Simulation summary

Calculations on MnAu5 [Pmmn] with DFT (r2SCAN) yield a formation energy from the elements of -0.15 eV per atom.
Calculations on CuAl3P2Se2 [P-4m2] with hybrid DFT (HSE06) yield a formation energy from the elements of -0.77 eV per atom.